Calculated properties

compound	space group	case	theory	remark	result
Bi₂CoTcO₆(100) slab	C2/c	-	r2SCAN+U	with the H2O split	E_ad of H₂O on a metal(loid) cation -1.65 eV; E_ads(CO) − E_ads(H₂O) on a metal or metalloid ion 0.59 eV
Ta₅Rh	C2/m	-	r²SCAN	-	magnetization M 0.0 μ_B/atom
Th3Rh7Be2	Cmmm	-	r²SCAN	-	average volume per atom 17 Å³/atom
Mn₂Co₃Al(100) slab	Cmmm	-	r²SCAN	-	γ_surf 2.4 J m⁻²
CsBe₄(BO₃)₃	Pnma	Hᵢ	the study of a defect (r2SCAN, against HSE06's band edges)	-	E_form (mid-gap Fermi level, growth conditions favoring the defect) 1.75 eV
TcFeSi	P3m1	-	r²SCAN	-	average volume per atom 12 Å³/atom
Y₂AgGa(211) slab	Fm3̄m	-	r²SCAN	-	γ_surf 1.2 J m⁻²
Ba₄Rh	Cmmm	-	r2SCAN+rVV10	-	heat of formation -0.2 eV per atom
BiO(NO₃)	Aem2	-	HSE06	-	calculated bandgap energy 4.3 eV
Gd₃BiO₃	C2/m	-	r²SCAN	-	largest atom-resolved magnetic moment 6.86 μ_B; saturation magnetization 0.00 T; ferromagnetic stabilization energy relative to the lowest competing magnetic order -9 meV per magnetic atom
DyNi2P2	I4/mmm	(103) surface	the study of adsorption in HSE06 (starting from r2SCAN's structures)	-	ΔE_ads(COOH) at the HSE06 level -1.24 eV; adsorption energy of COOH relative to that of HCOO at the HSE06 level 1.238 eV; ΔE_ads(HCOO) at the HSE06 level -2.48 eV
Hf₃TaN₂	P6₃/mmc	-	r²SCAN	-	average volume per atom 15 Å³/atom
TiVO₃(011̄2) slab	R3̄	slab: large	r²SCAN	-	adsorption energy E_ads of H at the r2SCAN level 0.15 eV; adsorption energy E_ads of N at the r2SCAN level 0.39 eV; hydrogen adsorption energy minus nitrogen adsorption energy with the r2SCAN meta-GGA functional -0.242 eV
SrPd₂Bi₂	P2₁/m	-	r2SCAN+rVV10	-	heat of formation -0.6 eV per atom
Ca₂MgMoO₆	P2₁/c	-	r²SCAN	-	magnetization M 0.0 μ_B/atom
Ag₂CdGeTe₄	I4̄	-	the study of doping limits (r2SCAN, against HSE06's band edges)	-	n-type doping limit below the CBM 0.21 eV; p-type doping limit relative to the valence band maximum 0.03 eV; larger of the n-type and p-type doping limits 0.21 eV